Simulation summary

## lanthanum cobalt silicide (LaCo₂Si₂) (space group Fmmm)
r2SCAN results
density of states within about 0.4 eV of the Fermi level: 0.670 states/eV per atom
highest zone-centre vibration of the computed cell: 384.7 cm⁻¹

## LaAgMg5 (space group P4/mmm)
r2SCAN+SOC results
density of states within about 0.4 eV of the Fermi level: 0.704 states/eV per atom

## chromium palladium nickel phosphide (CrPd₂Ni₃P₃) (space group Amm2)
TPSS results
density of states within about 0.4 eV of the Fermi level: 0.443 states/eV per atom
spin polarisation near the Fermi level: -2.50 %
largest spin moment on one atom: 2.035 μB

## manganese cobalt boride (Mn₃CoB₂) (space group Fmm2)
r2SCAN+rVV10 results
density of states within about 0.4 eV of the Fermi level: 0.619 states/eV per atom
spin polarisation near the Fermi level: 0.63 %
largest spin moment on one atom: 2.667 μB

## Y-Zn-Cd-In compound Y₃Zn₂CdIn₆ (space group C2/m)
PBEsol results
density of states within about 0.4 eV of the Fermi level: 0.358 states/eV per atom
shear modulus (Hill average): 43.88 GPa
Young's modulus (Hill average): 108.6 GPa
highest zone-centre vibration of the computed cell: 190.7 cm⁻¹
energy of mixing from YZnIn2 and YCdIn2 in the P4/mmm structure: 3.188 meV/atom
Poisson's ratio (Hill average): 0.237

## CGe2Pb3Si2 (space group Cm)
r2SCAN results
density of states within about 0.4 eV of the Fermi level: 0.123 states/eV per atom
highest zone-centre vibration of the computed cell: 676.5 cm⁻¹
energy of mixing from CGe2Si5 and CGe2Pb5 in the I-42m structure: 131.8 meV/atom

## Ni3O4 (space group Cmmm)
optB86b-vdW+U results
remark: not the ground state; doubtful
density of states within about 0.4 eV of the Fermi level: 0.698 states/eV per atom

## W₂LaGe₂C (space group P4/mmm)
HISS+SOC results
density of states within about 0.4 eV of the Fermi level: 0.262 states/eV per atom

## zinc tungsten selenide (ZnWSe₄) (space group C2/c), at 3 GPa
optB88-vdW results
density of states within about 0.4 eV of the Fermi level: 0.363 states/eV per atom

## NbW2MoSi8 (space group Cmmm)
HISS results
density of states within about 0.4 eV of the Fermi level: 0.163 states/eV per atom

## pyrite-type platinum diantimonide, -2.25% biaxial strain in the (001) plane
r2SCAN results
density of states within about 0.4 eV of the Fermi level: 0.127 states/eV per atom
energy relative to the unstrained cell: 20.98 meV/atom
mean in-plane stress, positive in tension: -6.810 GPa

## Sr-Cd-Ag-In compound Sr₂CdAgIn₂ (space group Cm)
PBEsol results
density of states within about 0.4 eV of the Fermi level: 0.470 states/eV per atom
highest zone-centre vibration of the computed cell: 151.5 cm⁻¹
energy of mixing from SrAgIn and SrCdIn in the Imm2 structure: -4.148 meV/atom

## Ti-Fe-Ru-Pd compound Ti₈FeRuPd₂ (space group I4/mmm)
AM05 results
density of states within about 0.4 eV of the Fermi level: 0.895 states/eV per atom

## yttrium zinc nickel germanide (YZnNiGe₂) (space group F222)
HSE06 results
density of states within about 0.4 eV of the Fermi level: 0.182 states/eV per atom

## K2MnH5 (space group P4/mmm)
PBEsol results
remark: not the ground state
density of states within about 0.4 eV of the Fermi level: 0.451 states/eV per atom
largest spin moment on one atom: 2.135 μB

## scandium niobium silicide (ScNbSi) (space group P4/nmm)
HSE06 results
density of states within about 0.4 eV of the Fermi level: 0.629 states/eV per atom

## V₃C₂N (space group C2/m)
r2SCAN results
density of states within about 0.4 eV of the Fermi level: 0.612 states/eV per atom
highest zone-centre vibration of the computed cell: 731.9 cm⁻¹

## TaWV2S8 (space group Pmm2), +0.8% biaxial strain in the (010) plane
HSE06+D3(BJ) results
density of states within about 0.4 eV of the Fermi level: 0.102 states/eV per atom
spin polarisation near the Fermi level: -5.50 %
largest spin moment on one atom: 1.391 μB
energy relative to the unstrained cell: 1.832 meV/atom
mean in-plane stress, positive in tension: 2.129 GPa

## silver gold antimonide (AgAuSb) (space group P4/nmm)
HSE06 results
density of states within about 0.4 eV of the Fermi level: 0.253 states/eV per atom
highest zone-centre vibration of the computed cell: 156.1 cm⁻¹

## barium strontium nickel silicide (BaSr₃Ni₄Si₄) (space group I4mm)
r2SCAN results
density of states within about 0.4 eV of the Fermi level: 0.649 states/eV per atom
highest zone-centre vibration of the computed cell: 359.1 cm⁻¹
energy of mixing from BaNiSi and SrNiSi in the P4/nmm structure: 0.810 meV/atom

## Zr-Rh-Cu compound Zr₃Rh₂Cu (space group P4/mmm)
vdW-DF-cx results
density of states within about 0.4 eV of the Fermi level: 0.877 states/eV per atom

## V₃Hf₃C₅N (space group P4/mmm)
HSE06 results
density of states within about 0.4 eV of the Fermi level: 0.252 states/eV per atom
largest spin moment on one atom: 1.151 μB

## Ti3Bi (space group P63/mmc)
HSE06 results
density of states within about 0.4 eV of the Fermi level: 0.953 states/eV per atom
highest zone-centre vibration of the computed cell: 265.6 cm⁻¹

## cubic BiCaAu
r2SCAN+D3(BJ)-ATM results
density of states within about 0.4 eV of the Fermi level: 0.113 states/eV per atom